{"formula": "gas-phase dissociative ionization e⁻ + SiMe(OEt) → SiMe + OEt⁺ (rearranged) + 2 e⁻", "xc": "CCSD(T)//ωB97X-D3(BJ)", "remark": "not checked against measurements", "thermochemical threshold at 0 K [eV]": 11.07}
{"formula": "In–N bond cleavage in InCl2(H2O)-NH2 (a cluster model of InN) by HBr in aqueous solution", "case": "with 3 extra waters treated explicitly, 1 mol L⁻¹ preassembled etchant, metal first coordinates the incoming group", "xc": "ωB97M-V/SMD//B3LYP-D4", "remark": "this method missed its lab check; the change with temperature is unreliable; the metal has fewer neighbors than in many solids, so may react far more easily than its film; the metal may hold too few waters; ωB97M-V's barriers on metals are below measured ones", "Gibbs free energy barrier at 80 °C (largest rise from the reactants or any preceding minimum) [kJ mol⁻¹]": 52.1, "log10 of the reaction rate per bond in 1/s from the Eyring equation at 80 °C with the preassociated etchant complex at 1 M": 5.2}
{"formula": "W(110) with 3.5×10¹⁴ cm⁻² F adsorbed on the terrace", "case": "etch step *WOF2 + *F → WOF3(g) (the W is an adatom, and takes F from the terrace), periodic surface cell, 1.13 nm² in area", "xc": "r2SCAN+rVV10", "remark": "not checked against measurements", "ΔE_rxn before desorption of the products [eV]": 0.02, "E_rxn to the adsorbed product (lowest-energy configuration found) [eV]": -0.09}
{"formula": "GaCl3 adsorbed at a hydroxylated wurtzite ZnO(0001) surface bearing 5.6 OH in bridging sites per nm²", "case": "coverage 0.92 per nm², reacted: split into GaCl2 (on O and Zn) and Cl (on Zn), 1 Ga-Cl bond opened", "xc": "rev-vdW-DF2//r2SCAN+rVV10", "remark": "not checked against measurements; the slab has an unscreened polarization field; counts from the monomer, though the vapour can be largely dimers; other products may be lower", "adsorption energy of the reacted state relative to the gas-phase molecule (negative if exothermic) [eV]": -3.68}
{"formula": "amorphous indium-gallium oxide (3:1 In:Ga)", "case": "O atom (neighbours Ga at 1.89 Å (which has 5 O), In at 2.16 Å (5 O), In at 2.22 Å (6 O), In at 2.25 Å (5 O); 3.89 Å from the defect) at an O vacancy (charge +2; the missing O was bonded to 1 In and 2 Ga; nearest metals Ga at 2.1 Å, In at 2.3 Å, Ga at 2.8 Å, In at 3.4 Å and Ga at 3.4 Å)", "xc": "r2SCAN with half a core hole", "remark": "such values missed their lab check; a learned potential made the glass; includes a lasting rearrangement of the glass", "defect-induced shift of the same atom's O K-edge onset [eV]": -0.17, "O K-edge XANES centroid shift (same atom, with defect minus without) [eV]": -0.32}
{"formula": "the gas-phase dissociative ionization e⁻ + NiO(OH) → Ni(OH) + O⁺ + 2 e⁻", "xc": "B2GP-PLYP-D3(BJ)//ωB97X-D3(BJ)", "remark": "not checked against measurements; spin-contaminated; an electronic state is unsure", "thermochemical threshold at 0 K [eV]": 17.55}
{"formula": "AlMe2Cl adsorbed on β-Si3N4(10-10) with 4.5 NH2 and 4.5 NH per nm²", "case": "coverage 0.76 per nm², intact", "xc": "ωB97M-V//r2SCAN+rVV10", "remark": "not checked against measurements; counts from the monomer, though the vapour can be largely dimers", "adsorption energy, defined as E(adsorbate/surface) − E(surface) − E(free adsorbate) [eV]": -1.99}
{"formula": "Σ67 (972)[-111] symmetric tilt grain boundary in fcc Rh", "xc": "PBEsol + Landauer transport", "remark": "the same calculation in r2SCAN missed its lab check", "specific resistance (resistance × area) [fΩ m²]": 0.366, "mean probability of electron backscattering at the interface [%]": 45.7, "G/A (Landauer) [×10¹⁵ S/m²]": 1.247}
{"formula": "AlN(0001), with OH on three in four of the top Al atoms and H2O on the rest", "case": "band of the O-H stretch of hydrogen-bonded OH2 bonded to Al (the 4th highest in wavenumber of 6 such; one mode per cell), 1.0 nm² cell", "xc": "PBEsol", "remark": "not checked against measurements; the slab has an unscreened polarization field", "infrared intensity I⊥ (per cell, field perpendicular to the surface plane) [km/mol]": 4.1}
{"formula": "TiSi2", "sg": "Fddd, No. 70", "case": "anti-site disordering, long-range order parameter S = 0.51, with 1 fully ordered and 0 fully disordered, static lattice, directionally averaged", "xc": "r2SCAN + Kubo-Greenwood on PBEsol geometries", "remark": "not checked against measurements; the lattice partly rebuilt itself on relaxing; a cell changed shape, which a film might not allow; not fully relaxed", "residual electrical resistivity [uOhm cm]": 168}
{"formula": "amorphous In-Ga-Zn oxide (In:Ga:Zn = 5:1:3)", "case": "Zn atom (neighbours O at 1.96, 2.09, 2.22 and 2.29 Å; H at 1.68 Å; nearest metal Zn at 2.70 Å; 1.68 Å from the defect) at interstitial H (charge -1; as H on metal; nearest metals Zn at 1.7 Å, Zn at 1.8 Å, Zn at 1.9 Å, In at 3.3 Å and In at 3.3 Å)", "xc": "LAK ΔSCF on r2SCAN geometries", "remark": "not checked against measurements; a learned potential made the glass; usually not the lowest form at this charge; without the cell's charged background, about 0.2 eV higher per unit of positive charge", "Zn 2p chemical shift in binding energy, referenced to the average of all Zn sites in the defect-free film [eV]": 0.12}
{"formula": "otherwise H-covered Si(110)", "case": "reaction SnCl2(g) → SnCl2* (addition to dangling bonds; the Sn atom bridges the two sites) at two bonded surface atoms (bare Si and bare Si), 1.25 nm² cell", "xc": "HSE06-D3(BJ)//r2SCAN+rVV10 with a CCSD(T) cluster correction", "remark": "not checked against measurements; one of the step's bonds has already formed", "precursor-state adsorption energy before reaction (negative = bound) [eV]": -0.99}
{"formula": "CF2* → CF* + F* on Co(0001)", "xc": "rev-vdW-DF2", "remark": "this method missed its lab check", "ETS − EIS, with the adsorbed reactant as initial state [eV]": 0.20}
{"formula": "Si0.5Ge0.5(100)-(2×1) with one H per dimer atom", "case": "etch step (*Ge)2(*SiH)GeH + HF(g) + H2O(g) → (*Ge)2(*SiH)GeF + H2(g) + H2O(g) (HF replacing H, with H2O as the proton's relay), periodic surface cell, 1.22 nm² in area", "xc": "r2SCAN+rVV10", "remark": "one random arrangement of the alloy", "germanium-fluorine distance in the transition-state geometry, for the bond that forms [Å]": 2.05, "oxygen-hydrogen distance in the transition-state geometry, for the bond that forms [Å]": 1.02, "H-H distance at the transition state (a bond that the reaction forms) [Å]": 0.93, "F-H separation at the saddle point (bond broken in the reaction) [Å]": 1.47, "O-H separation at the saddle point (bond broken in the reaction) [Å]": 1.34, "Ge-H separation at the saddle point (bond broken in the reaction) [Å]": 1.80}
{"formula": "t-HfO2:La (P42/nmc) with 6.25% La on the cation sublattice and 1.56% charge-compensating V_O on the O sublattice", "case": "in-plane lattice fixed to the polar phase's (111) plane at -2% biaxial strain, most stable orientation of this phase, one Hf30La2O63 special quasirandom structure", "xc": "r2SCAN+rVV10", "remark": "this method missed its lab check; the tetragonal cell is distorted, and is tetragonal only on average", "one third of the trace of the static dielectric tensor at fixed strain": 31.8, "static ε^S33 in the film frame, fourfold axis at ~55° to the film normal": 41.3, "lowest principal static dielectric constant at constant strain": 23.1, "intermediate principal component of the static permittivity tensor (clamped)": 25.7, "highest principal static relative permittivity at constant strain": 46.5}
{"formula": "Si-Si oxidation step for Si in HCl/H2O2/H2O solution (cluster model: Si(OH)3-SiH3)", "case": "3 additional explicit water molecules, 1 M preassociated etchant, stepwise oxidation", "xc": "ωB97M-V/SMD//B3LYP-D4", "remark": "this method missed its lab check", "electronic energy ΔE of the product complex referenced to the free reactants [kJ mol⁻¹]": -608.4}
{"formula": "wurtzite GaN", "sg": "P63mc, No. 186", "case": "Au_Ga, isotropic average, defect density 1e20 cm-3, +1 charge state, 3 unpaired spins, electron-phonon scattering not included", "xc": "PBEsol (partly with r2SCAN force constants) + T-matrix and Boltzmann transport", "remark": "the same calculation in r2SCAN missed its lab check on dopants that give free carriers; the defect's scattering is probably a little low; leaves out scattering by the defect's spin or reorientation; from a small supercell, whose images affect the defect strongly", "loss of lattice thermal conductivity (LTC) at room temperature [%]": 62, "defect contribution to the thermal resistivity at room temperature [m K/kW]": 7.3}
{"formula": "ZB GaAs", "case": "V_As, charge -1, atom: As with 4 Ga at 2.44 to 2.49 Å, 4.0 Å from the defect", "xc": "r2SCAN ΔSCF", "remark": "such values missed their lab check; one k-point can split like atoms by about 0.3 eV", "As 3d core-level shift relative to the perfect crystal [eV]": -0.39, "As 3d BE shift due to initial-state effects, relative to the perfect lattice [eV]": -0.33, "screening contribution to the As 3d binding-energy shift with respect to the pristine crystal [eV]": -0.06}
{"formula": "free pair of neutral oxygen and thallium atoms", "case": "lowest state found, E(AB) − E(A) − E(B)", "xc": "scalar-relativistic Hartree-Fock", "remark": "not checked against measurements; lacks spin-orbit coupling, which matters here", "two-body interaction energy at 0.8 Å separation [eV]": 199.2, "two-body interaction energy at 0.9 Å separation [eV]": 123.4, "two-body interaction energy at 1 Å separation [eV]": 77.47, "two-body interaction energy at 1.1 Å separation [eV]": 48.47, "two-body interaction energy at 1.2 Å separation [eV]": 29.66, "two-body interaction energy at 1.3 Å separation [eV]": 17.66}
{"formula": "a 3-layer stack of MoS2 in AbA BcB AbA stacking", "case": "sites lettered from the bottom, anions in capitals", "xc": "r2SCAN+rVV10", "in-plane lattice constant held at the single-layer value [Å]": 3.171, "electrostatic potential of the top vacuum region relative to the bottom one [mV]": 0.0, "out-of-plane 2D polarization (positive upward) [pC/m]": 0.000}
{"formula": "low quartz (SiO2)", "case": "P_Si–V_O complex, q = +1", "xc": "r2SCAN", "remark": "such values missed their lab check; the frozen core may make Si's shifts 10 to 20% too large", "initial-state ΔBE(Si 2p) vs. defect-free crystal (single atom at r = 1.8 Å from defect center) [eV]": 1.56, "initial-state ΔBE(Si 2p) vs. defect-free crystal (single atom at r = 3.2 Å from defect center) [eV]": 1.24, "initial-state ΔBE(Si 2p) vs. defect-free crystal (single atom at r = 3.5 Å from defect center) [eV]": 1.37, "initial-state ΔBE(Si 2p) vs. defect-free crystal (single atom at r = 3.6 Å from defect center) [eV]": 1.25, "initial-state ΔBE(Si 2p) vs. defect-free crystal (single atom at r = 4.0 Å from defect center) [eV]": 0.82}
{"formula": "fluorinated anatase TiO2(101) at an F density of 10.3 per nm²", "case": "reaction Ti* + 4 F* + 4 Hacac(g) → Ti vacancy + Ti(acac)4(g) + 4 HF(g) at a top Ti atom (originally bonded to 4 O and 2 F), periodic surface cell, 1.16 nm² in area", "xc": "r2SCAN+rVV10", "remark": "this method missed its lab check on which materials etch", "overall ΔE per removed atom [eV]": 5.06}
{"formula": "SiCl adlayer on the Si-terminated RhSi(011) surface (MnP-type structure, axes b < a < c)", "case": "slab area 1.58 × 10⁻¹⁴ cm² per cell", "xc": "rev-vdW-DF2", "φ (coverage 6.3 nm⁻²) [eV]": 5.36, "average QTAIM (Bader) charge per adsorbate at 6.3 nm⁻² [e]": 0.24, "φ (coverage 7.6 nm⁻²) [eV]": 5.27, "average QTAIM (Bader) charge per adsorbate at 7.6 nm⁻² [e]": 0.15, "φ (coverage 10.1 nm⁻²) [eV]": 5.39, "average QTAIM (Bader) charge per adsorbate at 10.1 nm⁻² [e]": 0.14}
{"formula": "atomic N adsorbed on Co/Si-terminated CoSi(100) precovered with 15.4 Si per nm²", "case": "1.17 nm² cell", "xc": "rev-vdW-DF2", "remark": "the surface itself rearranges", "total net Bader charge summed over the adsorbate atoms [e]": -2.25, "work function change upon adsorption, ΔΦ [eV]": 0.04, "top harmonic vibrational frequency of the adsorbed species [1/cm]": 630}